Simulation summary

hafnium ruthenium phosphide (HfRuP) [P-62m] ((11-20) plane strained biaxially by -3%) was studied in DFT (PBEsol), where its strain normal to the (11-20) plane equals 2.897 %. Within DFT (PBEsol), A-type La<sub>2</sub>O<sub>3</sub> ((11-20) plane strained biaxially by -3%) is found to have a strain normal to the (11-20) plane of 3.175 %. Within DFT (PBEsol), GaAlN2 [P3m1] (+1% biaxial strain in the (11-20) plane) is found to have a strain normal to the (11-20) plane of -0.599 %. titanium oxide (TiO<sub>2</sub>) [P3<sub>2</sub>21] ((11-20) plane strained biaxially by +2.4%) was studied in DFT (PBEsol), where its strain normal to the (11-20) plane equals -3.129 %. B<sub>2</sub>CS [R3m] ((11-20) plane strained biaxially by +1.2%) was studied in DFT (PBEsol), where its strain normal to the (11-20) plane equals -0.343 %. CsGeI3 [R3m] (-0.5% biaxial strain in the (11-20) plane) was studied in DFT (PBEsol), where its strain normal to the (11-20) plane equals 0.345 %. Within DFT (r2SCAN), ThRu3Si2 [P6/mmm] (+3% biaxial strain in the (11-20) plane) is found to have a strain normal to the (11-20) plane of -2.473 %. Within DFT (PBE), cadmium tin oxide (CdSnO<sub>3</sub>) [R32] ((11-20) plane strained biaxially by -3%) is found to have a strain normal to the (11-20) plane of 2.987 %. Within DFT (PBEsol), A7 Sb ((11-20) plane strained biaxially by +0.75%) is found to have a strain normal to the (11-20) plane of -0.468 %. lithium tantalum niobium oxide (Li<sub>2</sub>TaNbO<sub>6</sub>) [R3] ((11-20) plane strained biaxially by +1.5%) was studied in DFT (PBEsol), where its strain normal to the (11-20) plane equals -0.917 %. InB<sub>2</sub>P<sub>3</sub> [R3] ((11-20) plane strained biaxially by +1%) was studied in DFT (PBE), where its strain normal to the (11-20) plane equals -0.536 %. Within DFT (PBE), TiCoSi [P-62m] (-2.4% biaxial strain in the (11-20) plane) is found to have a strain normal to the (11-20) plane of 2.061 %. hafnium molybdenum nitride (HfMoN<sub>2</sub>) [P-3m1] ((11-20) plane strained biaxially by +1.6%) was studied in DFT (r2SCAN), where its strain normal to the (11-20) plane equals -1.115 %. Within DFT (PBE), cobalt zirconium silicide (Co<sub>2</sub>ZrSi<sub>6</sub>) [P-3m1] ((11-20) plane strained biaxially by +2%) is found to have a strain normal to the (11-20) plane of -1.791 %. Within DFT (PBEsol), Ba<sub>2</sub>Ag<sub>2</sub>PBi [P-6m2] ((11-20) plane strained biaxially by -0.75%) is found to have a strain normal to the (11-20) plane of 0.546 %. titanium cobalt germanide (TiCo<sub>6</sub>Ge<sub>6</sub>) [P6/mmm] ((11-20) plane strained biaxially by -1%) was studied in DFT (PBEsol), where its strain normal to the (11-20) plane equals 0.713 %. Within DFT (PBEsol), indium gallium aluminum nitride (InGa<sub>2</sub>Al<sub>3</sub>N<sub>6</sub>) [P3m1] ((11-20) plane strained biaxially by -0.8%) is found to have a strain normal to the (11-20) plane of 0.573 %. Within DFT (LDA), SiO2 [P6222] (+1% biaxial strain in the (11-20) plane) is found to have a strain normal to the (11-20) plane of -1.073 %. Within DFT (PBEsol), hafnium carbide (HfC) [R3m] ((11-20) plane strained biaxially by -1.2%) is found to have a strain normal to the (11-20) plane of 1.726 %. Within DFT (PBEsol), NaNbS2 [P63/mmc] (+1.5% biaxial strain in the (11-20) plane) is found to have a strain normal to the (11-20) plane of -0.722 %. ScTaC2 [P63/mmc] (-1% biaxial strain in the (11-20) plane) was studied in DFT (PBE), where its strain normal to the (11-20) plane equals 0.629 %. zirconium ruthenium silicide (ZrRuSi) [P-62m] ((11-20) plane strained biaxially by +2%) was studied in DFT (r2SCAN), where its strain normal to the (11-20) plane equals -1.493 %. Within DFT (PBE), hafnium molybdenum carbide (Hf<sub>2</sub>Mo<sub>2</sub>C<sub>3</sub>) [R3m] ((11-20) plane strained biaxially by +3%) is found to have a strain normal to the (11-20) plane of -1.944 %. MgCdZnO3 [P3m1] (+1% biaxial strain in the (11-20) plane) was studied in DFT (PBEsol), where its strain normal to the (11-20) plane equals -0.864 %.